Computed values

Compound, Case, Method, Remark, Result
"Si(100)-(2×1) with coadsorbed NH2 and H (one pair per dimer, all NH2 along one edge of the dimer row)", "band of the symmetric N-H stretch of NH2 bonded to Si (one mode per cell) at the reacting site after the step N-H* + SiMe3(NMe2) → N-SiMe3* + HNMe2, slab model with a cell area of 1.2 nm²", PBEsol, the product may have lower forms, d_avg of the bonds involved in the stretching mode 1.025 Å
α-cristobalite SiO2(101) with a single-silanol density of 4.9 nm⁻², "band of the O-H stretch of weakly hydrogen-bonded OH bonded to Si (the lower in wavenumber of 2 such; one mode per cell) at the reacting site after the step Hf-O-H* + HfCl4 → Hf-O-HfCl3* + HCl (earlier: HfCl4 binds at O-H and loses Cl as HCl, then H2O replaces the grafted group's Cl with OH, releasing HCl (three times)), slab model with a cell area of 1.6 nm²", r2SCAN+rVV10, the product may have lower forms, d_avg of the bonds involved in the stretching mode 0.970 Å; Cartesian interatomic force constant along the bond 45.3 eV/Å²; d(H···Cl) 2.39 Å